When the initial uptake of bis(ethylcyclopentadienyl)ruthenium with no inhibitor on bare NiSi(010), in the setting Pnma, whose b is the shortest axis versus methylated amorphous SiO2 (a model of SiOCH), with 2.8 Si-CH3 and 1.4 OH per nm² (under 10 Pa of precursor) is calculated with transition-state theory on rev-vdW-DF2//r2SCAN+rVV10 (no better than guessing on published processes) (remark: this method missed its lab check on sticking probabilities; first steps on ideal surfaces, not a film's selectivity; one patch of a glass that a learned potential made; the slab has a lower form; the slab may have a lower form; this approach missed its lab check on selectivity; uptake on NiSi(010) may be too high; uptake on SiOCH may be too high), the log10 of the uptake rate on NiSi(010) over that on SiOCH at 250 °C is 17.8 and the log10 of the uptake rate on NiSi(010) over that on SiOCH at 350 °C is 15.0.